DFT results

Crystal & System & Theory & Result \\
\hline
isolated Cd⁰–Ta⁰ atom pair & lowest-energy state found, μ > 0 for Ta(δ+) polarity & scalar-relativistic r²SCAN & dipole moment with the atoms 1.5 Å apart 2.81 D; dipole moment with the atoms 1.6 Å apart 2.46 D; dipole moment with the atoms 1.8 Å apart 1.73 D; dipole moment with the atoms 2 Å apart 1.04 D; dipole moment with the atoms 2.2 Å apart 0.49 D; dipole moment with the atoms 2.4 Å apart 1.05 D \\
gaseous AlCl2(OCH2CF3) & name: dichloro(2,2,2-trifluoroethoxo)aluminium & ωB97M-V without VV10//ωB97X-D3(BJ) & net dipole moment 3.28 D \\